Computed values

## α-quartz SiO2(0001) with 9.7 F per nm², etch step (*O)SiF3 + Cl(g) → *O• + SiClF3(g) (Cl• breaking the last Si-O back bond, from the Si side; once the site has reacted with 1 HF), 1.44 nm² cell
r2SCAN+rVV10 results
ΔZPE of activation from the adsorbed state: -0.04 eV